DFT results

the reaction HI* + Cl* → HCl* + I* on Mo(110) | rev-vdW-DF2 | TS I···H distance (bond cleavage) 1.87 Å | d(H–Cl) at the transition state for the incipient bond 1.70 Å | imaginary frequency of the transition state (magnitude, rigid slab) 310 cm-1 | net Bader charge on the adsorbate in the activated complex -0.60 e | change in forward activation energy on including zero-point energy -0.05 eV
cluster of 4 Mo atoms on the bare ZrN(100) surface, no reaction with the surface | GGA-PBEsol (remark: the same calculation in r2SCAN+rVV10 missed its lab check) | energy of the heaped or upright form less the flat-lying form 2.68 eV